DFT results

Compound  Case  Theory  Remark  Reaction barrier with respect to the adsorbed reactant [eV]  Apparent activation barrier relative to the separated reactants [eV]
F-terminated m-HfO₂(1̄11) (18.3 F nm⁻²)  ligand transfer F* + SnCl2 → Cl* + SnFCl, which hands Cl to a top Hf atom (originally bonded to 5 F and 3 O), 1.31 nm^2 surface supercell  r²SCAN+rVV10  this method missed its lab check on barriers; a lower path may exist; the barrier may be largely the molecule's release from another site; the products lie above the transition state; the saddle covers only part of the step; the starting site has a lower form; the surface is metastable, as it has a lower form  0.91  -0.23